Formula; Space group; Functional; Remark; Energy of mixing from LaWN3 and LaMoN3 in the Pmc21 structure [meV/atom]
La2MoWN6 (lanthanum molybdenum tungsten nitride); Pm; LDA; doubtful: the cell and its end members may not have kept one structure; 2.216